Computed values

With r2SCAN+rVV10, we obtain for neutral La_{Co} in CaLaCo4P4 [P4/mmm, tetragonal] (40-atom supercell, referenced to the pure elements) (remark: doubtful: it includes the strain energy of another functional's geometry) a formation energy E_f of 3.63 eV.
With r2SCAN, we obtain for a neutral Lu vacancy (3-fold site) in Lu5Rh3 [P63/mcm] (32-atom cell, Rh-rich) a formation energy E_f of 1.33 eV.
Calculations on neutral Vac_{Cu} in BaCu2Si [R-3m, rhombohedral] (32-atom supercell, referenced to the pure elements) with r2SCAN yield a formation energy E_f of 0.59 eV.
With r2SCAN, we obtain for neutral He_{i} in copper(II) selenate (CuSeO4) [C2/c, monoclinic] (36-atom supercell, referenced to the pure elements) a formation energy E_f of 0.25 eV.
With HSE06, we obtain for neutral Ag_{Pd} in PdAg [P-6m2, hexagonal] (supercell of 36 atoms, under palladium-rich conditions) (remark: doubtful: it includes the strain energy of another functional's geometry) a formation energy E_f of 0.24 eV.
Calculations on neutral Se_{Te} (site 3 of 7) in Sn4Ge4SeTe7 [P1, triclinic] (32-atom supercell, referenced to the pure elements) with HSE06 (remark: doubtful: it includes the strain energy of another functional's geometry) yield a formation energy E_f of -0.10 eV.
With vdW-DF2, we obtain for neutral Vac_{Au} in Pd5AuCu2 [I4/mmm, tetragonal] (32-atom supercell, referenced to the pure elements) (remark: doubtful: it includes the strain energy of another functional's geometry) a formation energy E_f of -0.44 eV.
Calculations on neutral In_{Mg} (site 5 of 5) in ordered Mg3In0.75Ga0.25 [P4/mmm, tetragonal] (32-atom supercell, referenced to the pure elements) with TM (remark: doubtful: it includes the strain energy of another functional's geometry) yield a formation energy E_f of -0.09 eV.
Calculations on neutral Vac_{Au} in AuCu2Sn3 [P6_3/mmc, hexagonal] (36-atom supercell, referenced to the pure elements) with rSCAN (remark: doubtful: it includes the strain energy of another functional's geometry) yield a formation energy E_f of 0.90 eV.
With MACE-MPA-0 (machine-learned potential), we obtain for neutral Vac_{W} (next to 3 Ag and 9 Al) in W2AgCuAl8 [P312, trigonal] (36-atom supercell, referenced to the pure elements) a formation energy E_f of 0.67 eV.
Calculations on neutral Vac_{Ga} (site 1 of 3) in Ba2PdZn3Ga4 [P-4m2, tetragonal] (30-atom supercell, referenced to the pure elements) with HSE06 (remark: doubtful: it includes the strain energy of another functional's geometry) yield a formation energy E_f of 0.83 eV.
Calculations on neutral Vac_{Pd} (site 2 of 3) in Pd5AuAl6 [P2/m, monoclinic] (24-atom supercell, referenced to the pure elements) with MACE-MPA-0 (machine-learned potential) yield a formation energy E_f of 1.75 eV.
Calculations on neutral Sc_{Mg} (site 2 of 2) in Mg3ScPt12 [P4/mmm, tetragonal] (32-atom supercell, referenced to the pure elements) with HSE06 (remark: doubtful: it includes the strain energy of another functional's geometry) yield a formation energy E_f of -2.12 eV.
Calculations on neutral Cu_{Al} in CuAlGe [F-43m, cubic] (24-atom supercell, referenced to the pure elements) with PBEsol yield a formation energy E_f of 0.52 eV.
With optB86b-vdW, we obtain for neutral Au_{Sn} (4-fold site) in Pd6AuSn12 [R-3, rhombohedral] (38-atom supercell, referenced to the pure elements) (remark: doubtful: it includes the strain energy of another functional's geometry) a formation energy E_f of 0.50 eV.
Calculations on neutral Vac_{Mo} (site 3 of 5) in WMo5Ir4Pt2 [Pmm2, orthorhombic] (48-atom supercell, referenced to the pure elements) with PBEsol yield a formation energy E_f of 3.62 eV.